Calculated properties

DFT (r2SCAN) run on Ba2Fe3IrAs4 in P4/nmm, (001) surface finished: surface energy per unit area = 0.63 J m-2
DFT (r2SCAN) run on Li₂Cu₂O₃ in Pnnm finished: largest local moment = 0.49 μB, saturation magnetic polarisation Js = 0.00 T
PET-OMat, harmonic, on a structure that the potential relaxed and DFT didn't run on Mg3Mn2N4 in C2/m finished: lowest zone-center optical phonon frequency (MLIP, imaginary shown as negative) = 168 cm^-1, ML-potential frequency of the top Gamma-point phonon excluding the LO shift = 619 cm^-1, lowest cell-doubling zone-boundary phonon frequency (MLIP, imaginary modes shown as negative) = 90 cm^-1, largest imaginary phonon frequency from a machine-learning potential (given as negative, 0 if none) = 0 cm^-1, highest phonon frequency from a machine-learned interatomic potential = 619 cm^-1, ⟨ωph⟩ (ML potential) = 358 cm^-1
hybrid DFT (HSE06) run on chalcopyrite magnesium germanium phosphide finished: calculated Eg^dir = 2.11 eV; vs measured: MgGeP2 (sphalerite, F-43m): band gap 2.0 eV
DFT (r2SCAN) run on CoPd2CuGe2 in C2/m finished: formation energy per atom = -0.18 eV atom⁻¹
DFT (r2SCAN) run on WCu₃ in P2₁ finished: V/N = 12.8 Å^3/atom
r2SCAN+rVV10 run on NiTeSe₅ in P2₁/m finished: density = 5.76 g/cm3, energy relative to competing phases = 53 meV per atom, cohesive energy of the solid = 3.09 eV atom⁻¹, total DOS at the Fermi energy = 0.06 per eV per atom
r2SCAN+rVV10 run on CrGeI₄ in P2/m (remark: the magnetic order is undecided) finished: net magnetization = 0.00 μB per atom
r2SCAN+rVV10 run on NbFeNiAs in P4₂/mmc finished: V/N = 13.5 Å^3/atom
r2SCAN+rVV10 run on In₂SbSe₅ in Pm finished: density = 5.64 g/cm3, energy relative to competing phases = 25 meV per atom, cohesive energy of the solid = 3.19 eV atom⁻¹, total DOS at the Fermi energy = 0.07 per eV per atom
r2SCAN+U run on ErNi₂ScO₅ in Pmc2₁ (remark: 4f levels left out) finished: calculated E_gap = 2.29 eV
hybrid DFT (HSE06) run on Mg3Fe9O15N in R3m finished: V/N = 10.6 Å^3/atom
DD-r2SCANH with spin-orbit coupling run on bismuth niobate in Imm2 finished: bandgap difference (lowest direct − fundamental, DD-r2SCANH) = 0.44 eV
r2SCAN+U run on BaYNiO₄ in C2/m finished: V/N = 13.4 Å^3/atom
r2SCAN+rVV10 run on Cu₃Ga₅P₂Se₆ (110) surface in I4̄3m finished: surface energy per unit area = 0.65 J m-2
DFT (r2SCAN) run on K₂BaCu₄F₁₆ (101) surface in P422 (remark: may be polar) finished: surface energy per unit area = 0.30 J m-2
DFT (r2SCAN) run on Mn₂TiO₆ in Pmn2₁ finished: largest local moment = 2.45 μB, saturation magnetic polarisation Js = 0.00 T, min(E_non-FM) − EFM = -41 meV per magnetic atom
DFT-PBEsol run on ordered Zr₀.₅Ti₂.₅Sb in P4̄m2 finished: bulk elastic modulus = 126 GPa
DFT (r2SCAN) run on V₆ZnIn in P4/mmm finished: density = 6.80 g/cm3, energy relative to competing phases = 39 meV per atom, cohesive energy of the solid = 3.99 eV atom⁻¹, total DOS at the Fermi energy = 0.99 per eV per atom
hybrid DFT (HSE06) run on Sr₄Lu₃F₁₇ in R3̄ finished: V/N = 13.3 Å^3/atom
DFT (r2SCAN) run on TaMo₂N₃ in C2/m finished: net magnetization = 0.00 μB per atom
r2SCAN+rVV10 run on SiTeS₄ in C2/m finished: formation energy per atom = -0.28 eV atom⁻¹
DFT (r2SCAN) run on K₂SiP₂ in Ibam finished: density = 2.06 g/cm3, cohesive energy of the solid = 3.24 eV atom⁻¹
DFT (r2SCAN) run on GeMo₂N₄ in Aea2 finished: formation energy per atom = -0.32 eV atom⁻¹